1. α-Si₃N₄: HSE06+BSE BSE refractive index at 589 nm 2.100; vs lab value: refractive index = 2.1 (α, single crystal)